DFT results

compound & space group & case & method & remark & result \\
\hline
monoclinic Sn₂Ge₂S₃Te & Pm, No. 6 & - & DFT-LDA & - & theoretical bandgap energy 0.35 eV \\
ZrTiSi4 & Amm2 & neutral Ti vacancy, 30-atom cell, from the pure elements & r2SCAN meta-GGA & - & ΔEf 3.03 eV \\
cubic La₃Sn & Pm3̄m, No. 221 & Sn-site Bi, substituted fraction x = 1/8 & PW91 & doubtful: it includes the strain energy of another functional's geometry & ΔE_sub -0.14 eV \\
monoclinic Co₂GeSi & P2₁, No. 4 & neutral Co vacancy (next to 6 Co, 3 Ge and 4 Si), vs. pure elements, 32 atoms/cell & r2SCAN meta-GGA & - & ΔEf 0.85 eV \\
trigonal W₂S₃Se & P3m1, No. 156 & S-site As (site 2 of 3), substituted fraction x = 1/12 & rev-vdW-DF2 & - & unit-cell edge length a 3.218 Å; lattice parameter c 12.46 Å; mean distance between the dopant and its 3 nearest neighbours 2.534 Å; volume change per atom 0.121 % \\
Ti3Ta3Ru4Cu2 & P-3m1 & - & GGA-PBE & without LO-TO splitting & ω_max(Γ) 237 cm-1 \\
Al4SbPAs2 & Pm & - & PET-OMat-S (machine-learned potential) & - & G_Hill 37.91 GPa; aggregate Young's modulus Y (VRH) 95.21 GPa; highest Γ-point phonon frequency of the simulation cell 390.6 cm-1; Al₂PAs–Al₂SbAs mixing energy (Pmn21 endmembers as reference) 18.37 meV/atom \\
tetragonal Ru₂Al₃ & I4/mmm, No. 139 & Al-site Zn (next to 9 Al and 5 Ru), substituted fraction x = 1/15 & GGA-PBEsol & - & ΔE_sub 1.19 eV \\